| formula | symmetry | case | functional | remark | isotropic ¹⁷⁷Hf hyperfine coupling a [MHz] | axial ¹⁷⁷Hf hyperfine coupling b (A∥ = a + 2b) [MHz] |
|---|---|---|---|---|---|---|
| hafnium zirconium oxide HfZrO4 | Pc | S_{O}, polar orthorhombic phase, Hf and Zr in alternate (001) planes, charge -1, spin 1/2, on the O site with 1 Hf and 2 Zr at a mean 2.11 Å, about C1 symmetry, nucleus: Hf with 7 O at 2.03 to 2.27 Å, 3.42 Å from the atom with the most spin | HSE06 | hardly checked against measurements for such a metal; the isotropic part lacks core polarization | 7.72 | -0.38 |
| monoclinic HfO2 | P21/c | W_{Hf}–Y_{Hf}, charge 0, spin 1/2, about C1 symmetry, nucleus: Hf with 7 O at 2.04 to 2.23 Å, 3.4 Å from the atom with the most spin | r2SCAN on HSE06 geometries | hardly checked against measurements for such a metal; the isotropic part lacks core polarization | 27.5 | 0.86 |
| baddeleyite (ZrO2) | - | Hf_{Zr}–Ti_{Zr}, charge -1, spin 1/2, about C1 symmetry, nucleus: Hf with 7 O at 2.07 to 2.26 Å, part of the defect, 3.43 Å from the atom with the most spin | HSE06 | hardly checked against measurements for such a metal; the isotropic part lacks core polarization | -0.34 | 0.06 |
| HfSiO4 | I41/amd | Si on Hf's site next to Ti on Hf's site, charge -1, spin 1/2, about Cs symmetry, nucleus: Hf with 8 O at 2.13 to 2.33 Å, 3.47 Å from the atom with the most spin | PBEsol on HSE06 geometries | hardly checked against measurements for such a metal; the isotropic part lacks core polarization | 16.4 | 0.55 |
| alpha-quartz SiO2 | P3221 | Hf_{Si}–S_{O}, charge -1, spin 1/2, about C1 symmetry, nucleus: Hf with 3 O at 1.94 to 1.97 Å and 1 S at 2.42 Å, part of the defect and with the most spin | r2SCAN on HSE06 geometries | hardly checked against measurements for such a metal; this charge is never the stable one; the orbital term is left out, and may be large; the isotropic part lacks core polarization | 281 | 14.2 |
| alpha-Al2O3 | - | Hf_{Al}–Si_{Al}, charge -1, spin 1/2, about C3 symmetry, nucleus: Hf with 6 O at 1.99 to 2.22 Å, part of the defect, 2.66 Å from the atom with the most spin | r2SCAN on HSE06 geometries | this charge is never the stable one; the isotropic part lacks core polarization | 25.4 | 1.32 |
| wurtzite AlN | P63mc | Ca on Al's site next to Hf on Al's site, charge +1, spin 1/2, about C1 symmetry, nucleus: Hf with 4 N at 1.98 to 2.05 Å, part of the defect, 4.74 Å from the atom with the most spin | DD-PBE0 on HSE06 geometries | the isotropic part lacks core polarization | -0.07 | 0.03 |